Computed values

| Compound | Symmetry | Case | Functional | Result |
|---|---|---|---|---|
| strontium peroxide(100) slab | #62 | top layer SrO2, then SrO2 | r2SCAN | half the trace of the surface stress tensor (tensile positive) 0.4 N/m |
| SrSnS3 | Pnma | (001) surface, ending in S over Sn, from the bulk band edges | HSE06 | VBM depth below vacuum 7.36 eV |